Ni₁₆La₇ (space group No. 121); DFT-PBEsol; shear modulus: 32 GPa; Young's modulus: 88 GPa
(120) V₅Ag₈Na₂Rb₅O₂₀ surface (space group No. 82), atoms: as cut; r²SCAN+rVV10; semilocal ionisation energy: 5.88 eV; semilocal electron affinity: 3.98 eV